DFT results

We ran r²SCAN+rVV10 on the band of the bend of OH bonded to Si (mixed with the bend of OH bonded to Ru and Si; the lower in wavenumber of 2 such; one mode per cell) at the reacting site before the step O-H* + O-Ru(EtCp)* → (O)2Ru* + EtCpH (earlier: Ru(EtCp)(dmpd) binds at O-H and loses dmpd as Hdmpd; dmpd = 2,4-dimethylpentadienyl) on amorphous SiO2 with 4.1 OH per nm² (1.5 nm² cell) (remark: one small patch, and a learned potential made the glass) and found that its band composition (share of the assigned motion) is 57 %.

We ran r²SCAN+rVV10 on the band of the bend of OH bonded to three La (mixed with the bend of OH bonded to two La; the 2nd highest in wavenumber of 3 such; 2 modes per cell) at the reacting site before the step O-H* + MoO2Cl2 → O-MoO2Cl* + HCl on hydroxyl-covered (0001) facet of hexagonal-phase La₂O₃ (10.0 OH/nm²) (computational cell 1.2 nm² in area) (remark: one of several forms of this termination) and found that its band composition (share of the assigned motion) is 66 %.

When the band of the wag of NH2 bonded to Hf and Si (mixed with the twist of NH2 bonded to Hf and Si; antisymmetric Si-N stretch of N bonded to Hf and two Si; the 2nd highest in wavenumber of 4 such; one mode per cell) at the reacting site after the step N-H* + HfI4 → N-HfI3* + HI on (0001) surface of β-Si₃N₄ bearing 6.0 NH₂ and 6.0 NH per square nanometer (computational cell 1.5 nm² in area) is calculated with r²SCAN+rVV10 (remark: the product may have lower forms), the band composition (share of the assigned motion) is 34 %.

When the band of the bend of OH bonded to two Hf (mixed with the Hf-O stretch of OH bonded to two Hf; the 6th highest in wavenumber of 6 such; one mode per cell) at the reacting site before the step O-H* + O-HfCl3* → (O)2HfCl2* + HCl (earlier: HfCl4 binds at O-H and loses Cl as HCl) on amorphous HfO₂ surface model (OH coverage = 6.7 nm⁻²) (computational cell 1.2 nm² in area) is calculated with r²SCAN+rVV10 (remark: one small patch, and a learned potential made the glass), the band composition (share of the assigned motion) is 54 %.

When the band of the bend of CH bonded to two C, Ir and Pt (mixed with the C-C stretch of CH bonded to two C, Ir and Pt; C-C stretch of C bonded to three C and Pt; the highest in wavenumber of 5 such; one mode per cell) at the reacting site after the step Pt(MeCp)Me3 → C9H15Pt* + H* (Pt(MeCp)Me3 dissociates at a C-H bond of the ring's methyl) on clean (111) surface of iridium (computational cell 1.0 nm² in area) is calculated with r²SCAN+rVV10 (remark: the product may have lower forms), the band composition (share of the assigned motion) is 33 %.

We ran r²SCAN+rVV10 on the band of the skeletal bend at N bonded to two C and Si (mixed with the motion of the slab's own bonds; one mode per cell) at the reacting site after the step HfCp(NMe2)3 → Hf(C5H5)(NMe2)2* + NMe2* on bare Si(100), with buckled dimers (p(2×2)) (1.2 nm² cell) (remark: the product may have lower forms) and found that its band composition (share of the assigned motion) is 35 %.

When the band of the skeletal bend at C bonded to O, Ru and W (mixed with the skeletal bend at W bonded to four C and four Ru; the lower in wavenumber of 2 such; one mode per cell) at the reacting site after the step W(CO)5* → W(CO)4* + CO* (earlier: W(CO)6 dissociates at its bond to CO) on clean (0001) surface of ruthenium (computational cell 1.0 nm² in area) is calculated with r²SCAN+rVV10 (remark: the product may have lower forms), the band composition (share of the assigned motion) is 40 %.

When the band of the antisymmetric deformation of CH3 bonded to three Mo (mixed with the umbrella of CH3 bonded to three Mo; the lower in wavenumber of 2 such; one mode per cell) at the reacting site after the step GaMe3 → GaMe2* + Me* on clean (110) surface of molybdenum (computational cell 1.1 nm² in area) is calculated with r²SCAN+rVV10 (remark: the product may have lower forms), the band composition (share of the assigned motion) is 67 %.